First-principles data

formula  symmetry  theory  computed smallest direct gap [eV]  measured
orthorhombic ZrSeTe  I2₁2₁2₁, #24  hybrid DFT (HSE06)  2.103  -
bismuthinite (Bi₂S₃)  Pnma, #62  PBEsol+D3(BJ)  1.303  Bi2S3 (Pnma): smallest direct gap 1.7 eV (electrodeposited film)